Calculated properties

Au3 Ba3 Sn1 (C2/m, #12), Mössbauer signal from 119Sn nuclei by r²SCAN -> Sn IS vs. CaSnO3 or SnO2 2.12 mm/s, Mössbauer quadrupole splitting of tin -1.10 mm/s, EFG Vzz (Sn) 11.6 ×10²¹ V/m², Sn-site field-gradient asymmetry parameter 0.97
Au1 Na1 Sn1 (Pnma, #62), Mössbauer signal from 119Sn nuclei by r²SCAN -> Sn IS vs. CaSnO3 or SnO2 2.11 mm/s, Mössbauer quadrupole splitting of tin 0.79 mm/s, EFG Vzz (Sn) -8.83 ×10²¹ V/m², Sn-site field-gradient asymmetry parameter 0.71
HgSnF6 (R-3), 119Sn Mössbauer spectrum by r²SCAN -> Sn IS vs. CaSnO3 or SnO2 -0.28 mm/s, Mössbauer quadrupole splitting of tin 0.12 mm/s, EFG Vzz (Sn) -1.44 ×10²¹ V/m², Sn-site field-gradient asymmetry parameter 0.00
Zn2Sn2Sb3As (C2), 119Sn Mössbauer spectrum by r2SCAN+rVV10 -> Sn IS vs. CaSnO3 or SnO2 1.93 mm/s, Mössbauer quadrupole splitting of tin 0.20 mm/s, EFG Vzz (Sn) -2.17 ×10²¹ V/m², Sn-site field-gradient asymmetry parameter 0.93
Cu1 Sn1 Te3 Y1 (Cmcm, #63), Mössbauer signal from 119Sn nuclei by r2SCAN+rVV10 -> Sn IS vs. CaSnO3 or SnO2 3.74 mm/s, Mössbauer quadrupole splitting of tin 0.41 mm/s, EFG Vzz (Sn) -4.77 ×10²¹ V/m², Sn-site field-gradient asymmetry parameter 0.49
Ba1 In1 Pd2 Sn1 (P4/nmm, #129), Mössbauer signal from 119Sn nuclei by r²SCAN -> Sn IS vs. CaSnO3 or SnO2 2.02 mm/s, Mössbauer quadrupole splitting of tin 0.92 mm/s, EFG Vzz (Sn) -11.2 ×10²¹ V/m², Sn-site field-gradient asymmetry parameter 0.00
Co2 Nb1 Sn1 (Fm-3m, #225), Mössbauer signal from 119Sn nuclei by r²SCAN -> Sn IS vs. CaSnO3 or SnO2 1.10 mm/s, Mössbauer quadrupole splitting of tin 0.01 mm/s, EFG Vzz (Sn) -0.091 ×10²¹ V/m², Sn-site field-gradient asymmetry parameter 0.12
Ti6Zn5Sn (Cmmm), 119Sn Mössbauer spectrum by r²SCAN -> Sn IS vs. CaSnO3 or SnO2 1.60 mm/s, Mössbauer quadrupole splitting of tin 1.10 mm/s, EFG Vzz (Sn) -13.3 ×10²¹ V/m², Sn-site field-gradient asymmetry parameter 0.04
Ca1 Cl12 Cs4 Sn3 (Im-3m, #229), Mössbauer signal from 119Sn nuclei by r2SCAN+rVV10 -> Sn IS vs. CaSnO3 or SnO2 4.28 mm/s, Mössbauer quadrupole splitting of tin -0.39 mm/s, EFG Vzz (Sn) 4.76 ×10²¹ V/m², Sn-site field-gradient asymmetry parameter 0.00
Ba1 Rh1 Sn1 (P21/c, #14), Mössbauer signal from 119Sn nuclei by r²SCAN -> Sn IS vs. CaSnO3 or SnO2 1.91 mm/s, Mössbauer quadrupole splitting of tin -1.90 mm/s, EFG Vzz (Sn) 21.1 ×10²¹ V/m², Sn-site field-gradient asymmetry parameter 0.75
SrIn4Sn4 (P42/nmc), 119Sn Mössbauer spectrum by r²SCAN -> Sn IS vs. CaSnO3 or SnO2 2.76 mm/s, Mössbauer quadrupole splitting of tin 0.84 mm/s, EFG Vzz (Sn) -9.26 ×10²¹ V/m², Sn-site field-gradient asymmetry parameter 0.75
Fe4 Sn1 Ta1 (F-43m, #216), Mössbauer signal from 119Sn nuclei by r²SCAN -> Sn IS vs. CaSnO3 or SnO2 1.19 mm/s, Mössbauer quadrupole splitting of tin 0.00 mm/s